Simulation summary

| compound | symmetry | system | theory | remark | isotropic ²⁹Si hyperfine coupling a [MHz] | axial ²⁹Si hyperfine coupling b (A∥ = a + 2b) [MHz] |
|---|---|---|---|---|---|---|
| c-Si | - | defect pair of Au at a substitutional site and a vanadium interstitial defect, charge -1, spin 3/2, about C3v symmetry, nucleus: Si with 4 Si at 2.36 to 2.43 Å and 1 V at 2.72 Å, 2.72 Å from the atom with the most spin, mean of 3 alike | PBEsol on HSE06 geometries | sensitive to the k-mesh; the isotropic part lacks core polarization | 2.64 | -2.56 |
| 4H-SiC | P63mc | P on Si's site next to interstitial F, 4H polytype, charge +1, spin 1/2, on the quasi-cubic site of Si, about C1 symmetry, nucleus: Si with 4 C at 1.87 to 1.89 Å, 4.39 Å from the atom with the most spin | PBEsol on HSE06 geometries | this charge is never the stable one; the isotropic part lacks core polarization | -15.8 | -3.04 |